Computed values

At the transition-state theory on r2SCAN+rVV10 level, the reaction O-[C3H9Si]* + MoO2Cl2 → O-MoOCl2(O[C3H9Si])* at a full inhibitor layer of (dimethylamino)trimethylsilane (bound by SiMe3(NMe2) + H* → SiC3H9* + C2H7N; 3.4 per nm²), less one molecule per cell, on Si(100)-(2×1), with one OH and one H on each dimer, and every OH on the same side of the row (1.18 nm² cell, gas at 10 Pa) (remark: not checked against measurements; with estimated vibrations) shows a log10(A / s⁻¹) for the reaction from the adsorbed state at 400 °C of 13.2 and a log10 of the first-order rate constant for reaction of the adsorbed species, in s⁻¹, at 400 °C of 1.0. At the PBE0-D3(BJ)//ωB97X-D3(BJ) level, the gas-phase abstraction AlH(CH3)2 + NH2 → Al(CH3)2 + NH3 shows a molar reaction enthalpy ΔrH at T = 298 K of -98.6 kJ/mol. At the PBEsol + Landauer transport level, substitutional Ru on Al sites at the Σ3 (111)[1-10] STGB in CsCl-structured RuAl (1.62 solutes per nm² of boundary) (remark: the same calculation in r2SCAN missed its lab check on pure metals' clean boundaries; may not be converged) shows an added area-specific resistance vs. the undoped boundary of -0.14 fΩ m², a RA product of 1.35 fΩ m², a mean electron reflectance of 65.3 % and an areal Landauer conductance of 0.4824 ×10¹⁵ S/m². According to r2SCAN+rVV10, the band of the rock of NH2 bonded to Si (mixed with the rock of CH2 bonded to C and N; rock of CH3 bonded to C; the 3rd highest in wavenumber of 3 such; one mode per cell) at the reacting site after the step N-H* + Hf(NEtMe)4 → N-Hf(NEtMe)3* + HNEtMe on β-Si3N4(0001) with 6.0 NH2 and 6.0 NH per nm² (1.5 nm² cell) (remark: such values missed their lab check in r2SCAN+rVV10; the product may have lower forms) has an ω_harm of 796 cm⁻¹. At the PBE0-D3(BJ)//ωB97X-D3(BJ) level, the gas-phase protolysis Al(CH3CH(CH3)O)(CH3)2 + HCl → Al(CH3)2Cl + CH3CH(CH3)OH shows a molar reaction enthalpy ΔrH at T = 298 K of -32.4 kJ/mol. According to a mean-field microkinetic model on r2SCAN+rVV10//rev-vdW-DF2 (worse than guessing on published processes), thermal ALD, film: NiSi2, starting surface: NiSi2(111), Si-terminated, pulse sequence: NiCl2, Si3H8 (doses: 10 Pa for 2 s then 100 Pa for 10 s, with 5 s purges) (remark: this model missed its lab check; growth from the precursor alone may be false; some by-products' volatility is assumed; saturation is unsure, as dense layers rebuild the surface; a dose's limit may be the assumed depth at some temperatures) has a lower bound of the atomic layer deposition temperature window, scanned over 50–400 °C of 275 °C and a maximum ALD window temperature in a 50–400 °C scan of 400 °C. According to ωB97M-V/SMD//B3LYP-D4, the first intermediate in the cleavage of the In–As bond of the InAs cluster model In(OH)2(H2O)-AsH2 by H2SO4 in aqueous solution (3 further explicit waters, etchant at 1 mol/L, its parts already together, a path on which the metal first binds the new group; at this point: with the bond whole and a new group other than water on the metal) has a Wiberg bond index (WBI) for the In-As bond to the departing group of 1.01, an IAO-derived charge of the indium center of 1.28 e and an IAO charge on the leaving As of -0.10 e. At the binary-encounter-Bethe (BEB) theory on Hartree-Fock orbitals with an ωB97M-V threshold level, gaseous Mo(CO)3(CNMe) (name: tricarbonyl(methyl isocyanide)molybdenum) (remark: not checked against measurements; Hartree-Fock's electronic state may differ from DFT's) shows an electron-impact total ionization cross section (TICS) at 50 eV of 18.5 Å², an electron-impact total ionization cross section (TICS) at 70 eV of 20.0 Å², an electron-impact total ionization cross section (TICS) at 100 eV of 19.9 Å², an electron-impact total ionization cross section (TICS) at 200 eV of 16.4 Å², an electron-impact total ionization cross section (TICS) at 500 eV of 9.97 Å² and an electron-impact total ionization cross section (TICS) at 1000 eV of 6.13 Å². According to r2SCAN+rVV10, a free-standing ZrO2 slab (parent phase: monoclinic P21/c, orientation: (010), cation layers: 6) (surface loading of 4 H2O for every 27 Å² of each face) (remark: the same calculation in HSE06 missed its lab check; some molecules are loosely bound and turn easily; sensitive to the arrangement of H; the k-mesh can miss a band edge) has a bulk-referenced ionization potential (average of the two surfaces) of 6.87 eV. At the PBEsol + Landauer transport level, substitutional Si on Ti sites at the (113) twin boundary in C54 TiSi2 (2.79 solute atoms per nm², with a the shortest axis and c the longest) (remark: the same calculation in r2SCAN missed its lab check on pure metals' clean boundaries; may not be converged) shows an added area-specific resistance vs. the undoped boundary of 0.63 fΩ m², a RA product of 2.29 fΩ m², a mean electron reflectance of 57.9 % and an areal Landauer conductance of 0.2526 ×10¹⁵ S/m². At the r2SCAN+rVV10 level, a free-standing (100) film of 6 cation layers cut from β (C2/m) Ga2O3 (indexed on a 12.2 × 3.0 × 5.8 Å cell, 2×1 cell, with 4 HF taken up on each face per 35 Å² cell) (remark: not checked against measurements) shows a surface energy per unit area (mean of both faces, relative to the crystal and free HF at 0 K) of -0.79 J/m^2, an energy relative to the bulk β (C2/m) phase and free HF at 0 K of -144.9 meV per cation and an adsorption energy per HF relative to the bare film (negative if favorable) of -0.925 eV. At the rev-vdW-DF2 on r2SCAN+rVV10 geometries level, the reaction Si-H + H2O → Si-OH + H2 of one molecule with one Si-H bond in silicon-rich hydrogenated amorphous silicon nitride (SiN:H) with 13% H (modelled as Si52N56H16) (at the bond with the lowest transition state found) (remark: barely checked against measurements; the glass is a bond-switching model; probably about 0.2 eV too low, to judge by coupled cluster on molecules) shows an E_act with respect to the molecule's most favorable state next to the bond of 0.69 eV. According to CCSD(T)//ωB97X-D3(BJ), the silylation channel of the gas-phase RhCl(CO)2 + SiH2Cl2 reaction leading to Rh(SiHCl2)(CO)2 + HCl (remark: not checked against measurements; a lower saddle may exist; its basis overbinds saddles with such heavy atoms, so the barrier is probably too low) has a ΔHTS (298 K, singlet, step 1 of 2, vs. separated reactants) of -47.6 kJ/mol. At the B2GP-PLYP-D3(BJ)//ωB97X-D3(BJ) level, the gas-phase dissociation Ir(O2CH) → Ir + O2CH (remark: not checked against measurements; a ground state's spin is unsure) shows a bond strength (BDE, 0 K) of 3.27 eV. At the r2SCAN meta-GGA level, the 12 O atoms (those within 4 Å of the defect) at interstitial H (charge -1; as H on metal; nearest metals In at 2.0 Å, In at 2.0 Å, In at 2.5 Å, In at 3.0 Å and Zn at 3.1 Å) in amorphous In-Ga-Zn oxide (In:Ga:Zn = 10:1:1) (remark: not checked against measurements; a learned potential made the glass; usually not the lowest form at this charge; without the cell's charged background, about 0.2 eV higher per unit of positive charge) shows an initial-state ⟨EB(defect) − EB(no defect)⟩ for the O 1s level of the same atoms of -0.15 eV. According to DD-PBE0 on HSE06 geometries, a vacancy of C next to a vacancy of C in 4H-SiC (P63mc) (4H polytype, charge -1, spin 1/2, on the quasi-cubic site of C and the quasi-cubic site of C, about C1 symmetry, nucleus: C with 4 Si at 1.86 to 1.89 Å, 4.79 Å from the atom with the most spin) has an A_iso(¹³C) of 21.0 MHz, a dipolar ¹³C hyperfine coupling constant T (A∥ = a_iso + 2T) of 2.59 MHz and a spin-up minus spin-down electron count in the atom's Voronoi cell of 0.030 electrons. At the scalar-relativistic LDA level, an isolated Ti⁰–Ti⁰ atom pair (most stable electronic state found, E = 0 for the dissociated atoms) (remark: not checked against measurements) shows a V(r = 0.5 Å) of 932.7 eV, a V(r = 0.6 Å) of 528.7 eV, a V(r = 0.7 Å) of 285.5 eV, a V(r = 0.8 Å) of 162.0 eV, a V(r = 0.9 Å) of 99.93 eV and a V(r = 1 Å) of 59.47 eV. According to r2SCAN molecular dynamics, the recoil ejection of F from the surface of amorphous HfO2 with 6.7 OH per nm², then modified (OH replaced by F: 0.8 per nm²) (primary knock-on atom F in the topmost position, 1 F–Hf bond to the slab, directed along the normal toward vacuum, 1.19 nm² cell, 0 K) (remark: not checked against measurements; the fragment may still share charge with the slab where its flight was stopped; a learned potential made the glass) has a minimum recoil energy for ejection of 8.17 eV and a threshold recoil energy normalized to the frozen-atom removal energy of 1.10. According to r2SCAN-D4//ωB97X-D3(BJ), the gas-phase reaction MoH2Cp2 + Si(O)(OSiH3)2 → MoH(OSiH(OSiH3)2)Cp2 (second reactant: a molecular model of a silanone, which is an Si=O; surface modeled: silica) (remark: not checked against measurements) has a molar reaction enthalpy ΔrH at T = 298 K of -201.3 kJ/mol. At the DFT (PBEsol) level, Si at the Σ3 (111)[1-10] symmetric tilt grain boundary in bcc Mo (one solute atom per 0.69 nm²) (remark: only its sign in r2SCAN was checked against measurements) shows a Rice-Wang ΔW_sep per solute, no solute migration to a better surface site after cleavage (< 0 embrittling) of 0.21 eV. According to r2SCAN+rVV10, the reaction Hf(NMe2)4 → C8H23HfN4* + H* (by C-H scission; Hf(NMe2)4 = tetrakis(dimethylamido)hafnium) at a full inhibitor layer of pyridine (bound by pyridine → pyridine*; 2.5 per nm²), less one molecule per cell, on bare Ru(0001) (1.57 nm² cell) (remark: not checked against measurements; other bonds change too; the inhibitors move aside, over an unknown barrier) has an apparent activation energy relative to the separated reactants of -1.17 eV, an activation energy from the adsorbed state of 0.11 eV, an ETS(inhibited) − ETS(uninhibited), each at its best site of 2.40 eV and a reaction energy to the adsorbed products, relative to the separated reactants of -1.67 eV. At the r2SCAN meta-GGA level, Cl trapped at a vacancy in Rh (Fm-3m) (Cl next to 12 Rh) (remark: not checked against measurements; the small cell strains the interstitial, raising its energy) shows an interstitial Cl–vacancy binding energy without zero-point correction (positive = attractive) of 4.38 eV and a ZPE-corrected binding energy of interstitial chlorine to the vacancy (positive for attraction) of 4.43 eV. At the r2SCAN+rVV10 level, polar o-ZrO2 with 6.25% of the cations replaced by Ce (ε = +3% (biaxial), (111) film, Zr30Ce2O64 SQS supercell, uniform P reversal along the tetragonal-mediated path) (remark: this method missed its lab check; probably an upper bound; the tetragonal structure is distorted; real films switch at far lower fields) shows an intrinsic coercive field for forward switching, from the steepest slope of the energy path of 9.7 MV/cm and an intrinsic coercive field from the maximum slope of the switching path, backward of 5.1 MV/cm. According to scalar-relativistic CCSD(T), an isolated neutral F–Kr atom pair (most stable electronic state found, E = 0 for the dissociated atoms) (remark: not checked against measurements) has a V(r = 0.15 Å) of 10737.1 eV, a V(r = 0.2 Å) of 6248.9 eV, a V(r = 0.25 Å) of 4001.3 eV, a V(r = 0.3 Å) of 2636.2 eV, a V(r = 0.35 Å) of 1794.0 eV and a V(r = 0.4 Å) of 1260.4 eV. At the ωB97M-V//ωB97X-D3(BJ) level, the gas-phase dissociative electron attachment e⁻ + InMe(O2CH) → InMe + O2CH⁻ (remark: not checked against measurements) shows a thermochemical reaction threshold ΔE(0 K) of -0.46 eV. According to HSE06-D3//r2SCAN+rVV10, CF4 on an unsupported h-BN monolayer (adsorbed as the whole molecule, 0.74 per square nanometre) (remark: not checked against measurements) has an E_slab+ads − E_slab − E_ads,free of -0.13 eV. At the r2SCAN + Boltzmann transport with electron-phonon scattering level, D022 VNi3 (remark: this method missed its lab check) shows an a-axis phonon-limited resistivity at 295 K of 13.7 uOhm cm, an electron-phonon resistivity at 295 K along [001] of 12.7 uOhm cm, an electron-phonon resistivity ρe-ph at 295 K (inverse of the orientationally averaged conductivity) of 13.4 uOhm cm and a phonon-limited electron mean free path at 295 K, calculated as ρλ divided by the phonon-limited resistivity of 9.00 nm. According to transition-state theory on rev-vdW-DF2//r2SCAN+rVV10, the reaction In(CH3)3(g) + H* → In(CH3)2* + CH4(g) (exchange with a surface group; the molecule's C atom bonds to the surface group's H atom, and the rest of the molecule stays on the surface) at a surface N adatom on H-passivated GaN(0001) (2×2) surface with N adatoms (A = 1.05 nm² per surface cell) (remark: not checked against measurements) has a log10 of the reaction rate per free site in s⁻¹ from the gas at 1 Torr and 700 °C of -2.0, a log10 of the reaction rate per free site in s⁻¹ from the gas at 1 Torr and 900 °C of -1.4, a log10 of the reaction rate per free site in s⁻¹ from the gas at 1 Torr and 1100 °C of -1.0, a log₁₀ of the first-order rate constant for reaction from the adsorbed state, in s⁻¹, at 700 °C of 5.8, a log₁₀ of the first-order rate constant for reaction from the adsorbed state, in s⁻¹, at 900 °C of 6.9 and a log₁₀ of the first-order rate constant for reaction from the adsorbed state, in s⁻¹, at 1100 °C of 7.7. According to HSE06 on r2SCAN geometries, an O atom (neighbours Ga at 1.85 Å (which has 3 O), In at 2.10 Å (5 O), In at 2.14 Å (5 O); 2.1 Å from the defect) at an O vacancy (charge +1; the missing O was bonded to 3 In and 1 Ga; nearest metals Ga at 1.5 Å, In at 1.9 Å, In at 2.3 Å, In at 2.9 Å and Ga at 3.7 Å) in amorphous mixed oxide of indium, gallium and zinc in the atomic proportions 3:2:1 (remark: not checked against measurements; a learned potential made the glass; this form is never the stable one in HSE06) has a ¹⁷O isotropic hfcc of -50.8 MHz, a ¹⁷O hyperfine tensor eigenvalue closest to zero of -40.3 MHz, an intermediate-magnitude principal value of the ¹⁷O hyperfine tensor of -40.8 MHz and a principal ¹⁷O hyperfine coupling constant of largest magnitude of -71.3 MHz. According to ωB97M-V/SMD//B3LYP-D4 with no outer waters, the [Ni(C4H5O6)(H2O)4]⁺ cation in water (octahedral, triplet, ligand bound by 1 alcohol OH and 1 carboxyl O, protonated at alcohol O, carboxyl O and coordinated alcohol O; ligand, in any protonation state: L-tartrate) has a highest occupied orbital eigenvalue εH of -10.480 eV, an E(LUMO) (may correspond to a diffuse state) of 0.463 eV, a ΔG_solv (implicit solvent) of -436.5 kJ/mol and a dipole moment about the center of mass of 21.90 D. According to DFT-LDA, polar orthorhombic HfO2 (Pca2₁) with N on 6.25% of anion sites, charge-compensated by vacancies on 3.12% of O sites (fully relaxed Hf32O58N4 supercell) has a mean static relative permittivity at constant strain of 25.3, a static dielectric constant for E ∥ a (long axis), clamped cell of 20.3, a static dielectric tensor component ε22 at constant strain of 26.0 and an ε33^S (static, polar axis c) of 29.8. At the r2SCAN+rVV10//rev-vdW-DF2 level, adsorbed PF3 on β-phase Mo2N(001) with a mixed Mo–N termination (remark: the same calculation in rev-vdW-DF2 missed its lab check on binding energies; some starts fell apart, so it may be short-lived) shows a harmonic ΔG_ads at 200 °C, 10 Pa of -0.58 eV, a harmonic ΔG_ads at 300 °C, 10 Pa of -0.33 eV and a harmonic ΔG_ads at 400 °C, 10 Pa of -0.08 eV.